DFT results

When In5NAs2Sb2 (R3m, #160) is calculated with DFT (r2SCAN), the density of states within about 0.2 eV of the Fermi energy is 0.136 states/eV per atom.